Calculated properties

With r2SCAN meta-GGA, we obtain for orthorhombic calcium indium nitride (Ca2InN) (Cmcm, orthorhombic) a Ca rms displacement from equilibrium along a, ⟨u_a²⟩^(1/2), at 298 K of 0.085 Å, a root-mean-square displacement of calcium atoms along b at 298 K of 0.089 Å, a u_rms of Ca along c at 298 K of 0.093 Å, an In rms displacement from equilibrium along a, ⟨u_a²⟩^(1/2), at 298 K of 0.206 Å, a root-mean-square displacement of indium atoms along b at 298 K of 0.112 Å and a u_rms of In along c at 298 K of 0.097 Å.
Calculations on triclinic BaNpO4(OH)·H2O (P-1, triclinic) with r2SCAN meta-GGA yield an O rms displacement from equilibrium along a, ⟨u_a²⟩^(1/2), at 298 K of 0.128 Å, a root-mean-square displacement of oxygen atoms along b at 298 K of 0.128 Å, a u_rms of O along c at 298 K of 0.126 Å, a H rms displacement from equilibrium along a, ⟨u_a²⟩^(1/2), at 298 K of 0.223 Å, a root-mean-square displacement of hydrogen atoms along b at 298 K of 0.192 Å and a u_rms of H along c at 298 K of 0.201 Å.
Calculations on Ba2TiS4 (Pnma) with r²SCAN+rVV10 yield a Ba rms displacement from equilibrium along a, ⟨u_a²⟩^(1/2), at 298 K of 0.105 Å, a root-mean-square displacement of barium atoms along b at 298 K of 0.131 Å, a u_rms of Ba along c at 298 K of 0.148 Å, a Ti rms displacement from equilibrium along a, ⟨u_a²⟩^(1/2), at 298 K of 0.091 Å, a root-mean-square displacement of titanium atoms along b at 298 K of 0.096 Å and a u_rms of Ti along c at 298 K of 0.098 Å.
Calculations on monoclinic vanadium antimonide (V3Sb2) (C2/m, monoclinic) with r2SCAN meta-GGA yield a V rms displacement from equilibrium along a, ⟨u_a²⟩^(1/2), at 298 K of 0.073 Å, a root-mean-square displacement of vanadium atoms along b at 298 K of 0.074 Å, a u_rms of V along c at 298 K of 0.074 Å, a Sb rms displacement from equilibrium along a, ⟨u_a²⟩^(1/2), at 298 K of 0.074 Å, a root-mean-square displacement of antimony atoms along b at 298 K of 0.078 Å and a u_rms of Sb along c at 298 K of 0.074 Å.
With r²SCAN+rVV10, we obtain for monoclinic Sn(SO4)2·2H2O (P21/c, monoclinic) a S rms displacement from equilibrium along a, ⟨u_a²⟩^(1/2), at 298 K of 0.093 Å, a root-mean-square displacement of sulfur atoms along b at 298 K of 0.117 Å, a u_rms of S along c at 298 K of 0.092 Å, an O rms displacement from equilibrium along a, ⟨u_a²⟩^(1/2), at 298 K of 0.120 Å, a root-mean-square displacement of oxygen atoms along b at 298 K of 0.140 Å and a u_rms of O along c at 298 K of 0.128 Å.
With r2SCAN meta-GGA, we obtain for ilmenite-type CuO3V (R-3, rhombohedral) a u_rms of Cu along c at 298 K of 0.100 Å, an rms displacement of Cu perpendicular to c at 298 K of 0.090 Å, a u_rms of V along c at 298 K of 0.074 Å, an rms displacement of V perpendicular to c at 298 K of 0.072 Å, a u_rms of O along c at 298 K of 0.090 Å and an rms displacement of O perpendicular to c at 298 K of 0.080 Å.
With r²SCAN+rVV10, we obtain for monoclinic zirconium(III) chloride (C2/m, monoclinic) a Zr rms displacement from equilibrium along a, ⟨u_a²⟩^(1/2), at 298 K of 0.113 Å, a root-mean-square displacement of zirconium atoms along b at 298 K of 0.101 Å, a u_rms of Zr along c at 298 K of 0.134 Å, a Cl rms displacement from equilibrium along a, ⟨u_a²⟩^(1/2), at 298 K of 0.143 Å, a root-mean-square displacement of chlorine atoms along b at 298 K of 0.129 Å and a u_rms of Cl along c at 298 K of 0.146 Å.
Calculations on triclinic Ho2O14S2Te2Zn (P-1, triclinic) with r2SCAN meta-GGA yield an O rms displacement from equilibrium along a, ⟨u_a²⟩^(1/2), at 298 K of 0.110 Å, a root-mean-square displacement of oxygen atoms along b at 298 K of 0.106 Å and a u_rms of O along c at 298 K of 0.102 Å.
Calculations on CsGdZnSe3 (Cmcm) with r²SCAN+rVV10 yield a Zn rms displacement from equilibrium along a, ⟨u_a²⟩^(1/2), at 298 K of 0.116 Å, a root-mean-square displacement of zinc atoms along b at 298 K of 0.133 Å, a u_rms of Zn along c at 298 K of 0.102 Å, a Se rms displacement from equilibrium along a, ⟨u_a²⟩^(1/2), at 298 K of 0.100 Å, a root-mean-square displacement of selenium atoms along b at 298 K of 0.112 Å and a u_rms of Se along c at 298 K of 0.103 Å.
With r2SCAN meta-GGA, we obtain for orthorhombic zirconium molybdenum germanide (ZrMoGe) (Pnma, orthorhombic) a Ge rms displacement from equilibrium along a, ⟨u_a²⟩^(1/2), at 298 K of 0.063 Å, a root-mean-square displacement of germanium atoms along b at 298 K of 0.062 Å and a u_rms of Ge along c at 298 K of 0.062 Å.
Calculations on orthorhombic barium manganese hafnium selenide (Ba2MnHfSe5) (Cmc21, orthorhombic) with r²SCAN+rVV10 yield a Ba rms displacement from equilibrium along a, ⟨u_a²⟩^(1/2), at 298 K of 0.094 Å, a root-mean-square displacement of barium atoms along b at 298 K of 0.117 Å, a u_rms of Ba along c at 298 K of 0.124 Å, a Mn rms displacement from equilibrium along a, ⟨u_a²⟩^(1/2), at 298 K of 0.116 Å, a root-mean-square displacement of manganese atoms along b at 298 K of 0.130 Å and a u_rms of Mn along c at 298 K of 0.122 Å.
Calculations on La2Te4O11 (C2/c) with r2SCAN meta-GGA yield a La rms displacement from equilibrium along a, ⟨u_a²⟩^(1/2), at 298 K of 0.076 Å, a root-mean-square displacement of lanthanum atoms along b at 298 K of 0.089 Å, a u_rms of La along c at 298 K of 0.094 Å, a Te rms displacement from equilibrium along a, ⟨u_a²⟩^(1/2), at 298 K of 0.095 Å, a root-mean-square displacement of tellurium atoms along b at 298 K of 0.093 Å and a u_rms of Te along c at 298 K of 0.093 Å.